Calculated properties

| Crystal | Space group | Theory | Spectral reflectance R(λ) at 450 nm [%] | Spectral reflectance R(λ) at 550 nm [%] | Spectral reflectance R(λ) at 633 nm [%] | Spectral reflectance R(λ) at 650 nm [%] |
|---|---|---|---|---|---|---|
| orthorhombic ZrTi5Ru6 | #71 | r2SCAN | 62 | 58 | 58 | 58 |